Computed values

| Compound | Space group | Method | Result |
|---|---|---|---|
| Ag2CrO2 | P-3m1, #164 | r2SCAN+U | elastic constant C11 230 GPa; elastic constant C12 83.1 GPa; elastic constant C13 81.7 GPa; elastic constant C33 314 GPa; elastic constant C44 14.2 GPa; elastic constant C14 -3.7 GPa |
| Ca2Ir7Al12 | P-6, #174 | r²SCAN | elastic constant C11 186 GPa; elastic constant C12 124 GPa; elastic constant C13 108 GPa; elastic constant C33 234 GPa; elastic constant C44 70.4 GPa |
| V(CN2)F | Cmcm, #63 | r2SCAN+rVV10 | elastic constant C44 25.6 GPa; elastic constant C55 37.9 GPa; elastic constant C66 24.1 GPa |
| AgTiMoO6 | P1, #1 | r²SCAN | elastic constant C45 -2.5 GPa; elastic constant C46 -1.4 GPa; elastic constant C56 4.4 GPa |
| Mn5B2P | I4/mcm, #140 | r²SCAN | elastic constant C11 372 GPa; elastic constant C12 102 GPa; elastic constant C13 114 GPa; elastic constant C33 268 GPa; elastic constant C44 160 GPa; elastic constant C66 148 GPa |
| Rb5GeP3 | Pnma, #62 | r2SCAN+rVV10 | elastic constant C44 10.0 GPa; elastic constant C55 8.6 GPa; elastic constant C66 11.8 GPa |
| Ag2CoPdF6 | P-1 | r2SCAN+U | elastic constant C11 87.9 GPa; elastic constant C12 60.8 GPa; elastic constant C13 54.2 GPa; elastic constant C22 70.6 GPa; elastic constant C23 40.2 GPa; elastic constant C33 76.0 GPa |
| VCoPd6 | P4/mmm, #123 | r²SCAN | elastic constant C11 230 GPa; elastic constant C12 161 GPa; elastic constant C13 158 GPa; elastic constant C33 231 GPa; elastic constant C44 91.6 GPa; elastic constant C66 105 GPa |
| ScNbFeRu | P4mm, #99 | r²SCAN | elastic constant C11 334 GPa; elastic constant C12 91.9 GPa; elastic constant C13 82.0 GPa; elastic constant C33 287 GPa; elastic constant C44 64.8 GPa; elastic constant C66 72.1 GPa |
| Ba2Ni9B6 | R-3c, #167 | r²SCAN | elastic constant C11 200 GPa; elastic constant C12 150 GPa; elastic constant C13 73.1 GPa; elastic constant C33 398 GPa; elastic constant C44 58.4 GPa; elastic constant C14 4.5 GPa |
| C10H26IKN2O6 | P-1, #2 | r2SCAN+rVV10 | elastic constant C45 -1.1 GPa; elastic constant C46 -0.5 GPa; elastic constant C56 1.9 GPa |
| Ni7Pt3 | C2/m, #12 | r²SCAN | elastic constant C46 4.0 GPa |
| YPdSi | Pmmn, #59 | r²SCAN | elastic constant C11 221 GPa; elastic constant C12 60.2 GPa; elastic constant C13 104 GPa; elastic constant C22 176 GPa; elastic constant C23 76.6 GPa; elastic constant C33 197 GPa |
| Nb4Al | Fmmm, #69 | r²SCAN | elastic constant C44 48.2 GPa; elastic constant C55 56.1 GPa; elastic constant C66 60.5 GPa |
| Sr3Mg7Ge4 | C2/m, #12 | r²SCAN | elastic constant C11 102 GPa; elastic constant C12 19.7 GPa; elastic constant C13 14.6 GPa; elastic constant C22 99.9 GPa; elastic constant C23 31.3 GPa; elastic constant C33 76.8 GPa |
| PrRhSn | P-62m, #189 | r²SCAN | elastic constant C11 139 GPa; elastic constant C12 89.6 GPa; elastic constant C13 83.5 GPa; elastic constant C33 157 GPa; elastic constant C44 48.1 GPa |
| InAsO4 | Pnma, #62 | r²SCAN | elastic constant C11 192 GPa; elastic constant C12 67.5 GPa; elastic constant C13 70.9 GPa; elastic constant C22 144 GPa; elastic constant C23 44.9 GPa; elastic constant C33 104 GPa |
| CuZnP2O7 | P-1 | r²SCAN | elastic constant C44 43.2 GPa; elastic constant C55 70.0 GPa; elastic constant C66 72.1 GPa; elastic constant C14 -0.3 GPa; elastic constant C15 36.1 GPa; elastic constant C16 0.2 GPa |
| Sr2AlMoO6 | I4/mmm, #139 | r2SCAN+U | elastic constant C11 331 GPa; elastic constant C12 98.3 GPa; elastic constant C13 116 GPa; elastic constant C33 336 GPa; elastic constant C44 83.4 GPa; elastic constant C66 94.4 GPa |
| La8SiSb5 | I-4, #82 | r2SCAN+rVV10 | elastic constant C16 1.1 GPa |
| GeVO2 | C2/m | r2SCAN+U | elastic constant C11 182 GPa; elastic constant C12 70.6 GPa; elastic constant C13 84.7 GPa; elastic constant C22 254 GPa; elastic constant C23 61.7 GPa; elastic constant C33 362 GPa |
| CaLaIn2 | Fm-3m, #225 | r²SCAN | elastic constant C11 57.8 GPa; elastic constant C12 39.0 GPa; elastic constant C44 39.9 GPa |
| La4Al2O9 | P2_1/c, #14 | r²SCAN | elastic constant C44 59.6 GPa; elastic constant C55 52.2 GPa; elastic constant C66 62.9 GPa; elastic constant C15 3.6 GPa; elastic constant C25 -1.4 GPa; elastic constant C35 1.6 GPa |
| CuAl2Cl8 | P2_1/c, #14 | r2SCAN+rVV10 | elastic constant C46 -1.5 GPa |
| AuTeBr8 | P-1, #2 | r2SCAN+rVV10 | elastic constant C45 1.5 GPa; elastic constant C46 -0.1 GPa; elastic constant C56 1.1 GPa |
| Sc5Ni2 | C2/c, #15 | r²SCAN | elastic constant C46 0.4 GPa |
| CuAgAuZn | I-4m2, #119 | r²SCAN | elastic constant C11 175 GPa; elastic constant C12 97.9 GPa; elastic constant C13 129 GPa; elastic constant C33 131 GPa; elastic constant C44 65.5 GPa; elastic constant C66 26.8 GPa |
| K3BiO4 | P-1, #2 | r²SCAN | elastic constant C24 1.5 GPa; elastic constant C25 1.8 GPa; elastic constant C26 1.7 GPa; elastic constant C34 3.0 GPa; elastic constant C35 8.4 GPa; elastic constant C36 -1.8 GPa |
| ZnAl | Cm, #8 | r²SCAN | elastic constant C46 -8.2 GPa |
| HfN | P6_3/mmc, #194 | r²SCAN | elastic constant C11 542 GPa; elastic constant C12 138 GPa; elastic constant C13 153 GPa; elastic constant C33 498 GPa; elastic constant C44 186 GPa |
| Pd2Si | Pnma | r²SCAN | elastic constant C44 66.4 GPa; elastic constant C55 25.1 GPa; elastic constant C66 100 GPa |
| ErZn3 | Pnma, #62 | r²SCAN | elastic constant C44 47.3 GPa; elastic constant C55 50.9 GPa; elastic constant C66 66.0 GPa |